Calculated properties

formula & symmetry & functional & Rashba spin-orbit coupling parameter at the bottom of the conduction band in HSE06 [eV Å] & fraction of the CBM spin texture along a single axis (HSE06) [%] & overall proportion of CBM spin polarization along one axis from HSE06 [%] & HSE06 VBM valley splitting [meV] & HSE06+SOC band gap indirectness (E$_{dir}$ − E$_{g}$) [eV] \\
\hline
Ba$_{3}$Bi$_{2}$TeO$_{9}$ & C2 & HSE06 with spin-orbit coupling & 0.16 & 90 & 90 & 0.000 & 0.04 \\
Ag2TeS3 & Cc & HSE06 with spin-orbit coupling & 0.35 & 96 & 96 & 0.000 & 0.00 \\